DFT results

| crystal | space group | method | result |
|---|---|---|---|
| monoclinic Y₂Ru₂Sn | C2/c | r2SCAN | C46 6.9 GPa |
| triclinic Bi₃O₂(AsO₄)₂ | P-1 | r2SCAN | m*_DOS (electrons) 11 m_e; N_c at 300 K 9.8e+20 per cm³; energy offset of the next same-spin conduction band 0.06 eV; effective mass of a hole (m*_h) 3.1 m_e; m_dh* 3.0 m_e; effective valence band density of states (300 K) 1.3e+20 per cm³ |
| Mn3Zn5 | Cmmm | r2SCAN | mean atoms-in-molecules (AIM) basin volume for Mn 13.2 Å^3; mean atoms-in-molecules (AIM) basin volume for Zn 14.6 Å^3 |
| monoclinic FrK₄F₅ | C2/m | HSE06 | calculated energy band gap 7.41 eV |
| cubic AgPt₄Se₈ | F-43m | r2SCAN | V/N 23.2 Å³ per atom |
| La3Pt5Al6 | Pmmn | r2SCAN | mean atoms-in-molecules (AIM) basin volume for La 20.5 Å^3; mean atoms-in-molecules (AIM) basin volume for Pt 31.3 Å^3; mean atoms-in-molecules (AIM) basin volume for Al 8.8 Å^3 |
| tetragonal CuZnRhF₆ | P4₂nm | r2SCAN | distance to the convex hull 97 meV atom⁻¹; cohesive energy (E_coh) 3.70 eV per atom; ρ 5.31 g cm⁻³ |
| monoclinic Cd₂SbP₂I | C2/c | r2SCAN+rVV10 | mean atoms-in-molecules (AIM) basin volume for Cd 21.6 Å^3; mean atoms-in-molecules (AIM) basin volume for Sb 29.6 Å^3; mean atoms-in-molecules (AIM) basin volume for P 23.4 Å^3; mean atoms-in-molecules (AIM) basin volume for I 42.8 Å^3 |
| tetragonal BaAu₂GaAl | P4/nmm | r2SCAN | gallium 4p occupation number per atom 2.3; gallium 4p band centre (filled states only, Fermi level at zero) -2.76 eV; aluminum 3p occupation number per atom 2.5; aluminum 3p band centre (filled states only, Fermi level at zero) -3.01 eV |
| HfVTe4 | P2/m | r2SCAN+rVV10 | electronic density of states at the Fermi level N(E_F) 0.35 per eV per atom |
| Ba3Lu2O7 | I4/mmm | r2SCAN | Ba 5d contribution to N(E_F) in states per eV per Ba atom 0.016; Lu 5d contribution to N(E_F) in states per eV per Lu atom 0.030; Lu 4f contribution to N(E_F) in states per eV per Lu atom 0.20; O 2p contribution to N(E_F) in states per eV per O atom 0.48 |
| triclinic Ag₃Mo₃O₉(AsO₄) | P-1 | r2SCAN | conduction-band effective mass 12.00 m_e |